At the r2SCAN meta-GGA level, Ta6BSi2 [P-62m, hexagonal] shows an atomic volume of 15.3 Å3/atom.
At the SevenNet-0+D3(BJ) (machine-learned potential) level, HfSiN2O [Cc, monoclinic] shows an atomic volume of 15.1 Å3/atom.